First-principles data

Calculations on Ga3CuO6 (No. 33) with DFT-r2SCAN yield a volume per atom of 10 Å³/atom.
With r²SCAN+rVV10, we obtain for tellurium monoxide (TeO) (No. 4) a computed smallest direct gap of 1.10 eV.
Calculations on Ba2SiAs4 (No. 122) with DFT-HSE06 yield a computed bandgap of 1.2 eV.
Calculations on GaMgAt5 (No. 2) with r²SCAN+rVV10 yield a formation energy of -0.6 eV/atom.